DFT results

Calculations on CsTmZnTe3 (No. 63) with HSE (remark: 4f levels left out) yield a computed lowest direct bandgap of 2.11 eV.

Calculations on Sm3Au3Sb4 (I-43d) with HSE (remark: 4f levels left out) yield a computed lowest direct bandgap of 1.08 eV and a computed energy gap including spin-orbit interaction of 0.81 eV.

With HSE06+D3, we obtain for AgCdInS3 (No. 8) a computed lowest direct bandgap of 1.32 eV, a computed energy gap including spin-orbit interaction of 1.32 eV, a calculated density of 4.97 g/cm3 and a formation energy ΔE_cp relative to the most competing phases of 16 meV atom⁻¹.

With r²SCAN+rVV10, we obtain for 2H-LiNbS2 (P63/mmc) a computed lowest direct bandgap of 1.68 eV.

With HSE, we obtain for MgCd2Se3 (No. 36) a computed lowest direct bandgap of 2.28 eV and a computed energy gap including spin-orbit interaction of 2.15 eV.

With HSE, we obtain for AgCuHgSiS4 (No. 7) a computed lowest direct bandgap of 1.61 eV and a computed energy gap including spin-orbit interaction of 1.61 eV.

With HSE, we obtain for SrPrCuSe3 (No. 62) (remark: 4f levels left out) a computed lowest direct bandgap of 1.82 eV and a computed energy gap including spin-orbit interaction of 1.76 eV.

Calculations on AgCdAlTe3 (No. 8) with HSE yield a computed lowest direct bandgap of 1.34 eV and a computed energy gap including spin-orbit interaction of 1.21 eV.